DFT results

compound	case	functional	shortest Zr-Cl distance (center to ligand) [Å]	longest Zr-Cl distance (center to ligand) [Å]	Zr-O distance [Å]	Zr-N distance [Å]	smallest Cl-Zr-Cl angle [degrees]	largest Cl-Zr-Cl angle [degrees]
gaseous ZrCl3(dmae)⁻	doublet, anion of: trichloro(2-dimethylaminoethoxo)zirconium	ωB97X-D3(BJ)	2.466	2.503	2.009	2.514	96	120